The Lu-Ta pair (Lu(Hf)–Ta(Hf)) in m-HfO2 (charge -1, spin 1/2, about C1 symmetry, nucleus: Hf with 7 O at 2.04 to 2.24 Å, 3.41 Å from the atom with the most spin) was studied in r2SCAN on HSE06 geometries, where its integrated spin magnetization in the atom's Voronoi volume equals 0.011 electrons.